Computed values

Task: estimate the r2SCAN ΔSCF on r2SCAN+rVV10 geometries result for a surface Al atom (bonded to 4 O, and to Cl of the adsorbate; 1.0 Å below the adsorbate-free surface's top heavy atom) beside reacted SiCl4 (split into Cl2Si (on O) and 2 × Cl (on Al)) on pristine surface of amorphous Al2O3 (coverage 0.90 × 10¹⁴ cm⁻²) (remark: its lab check passed, but had no case like this; one small patch, and a learned potential made the glass; its calibration, in a metal, may not carry over; other products may be lower).
Answer: Al 2p3/2 core-level binding energy (CLBE, from the surface's pre-adsorption vacuum level, aligned to one measured peak) 80.76 eV